At the OFR2 level, BaAgSi [P2₁3] shows a density of states within about 0.4 eV of the Fermi energy of 0.526 states/eV per atom.
According to AM05, YRu₂Zn₂C [P4/mmm] has a density of states within about 0.4 eV of the Fermi energy of 0.470 states/eV per atom.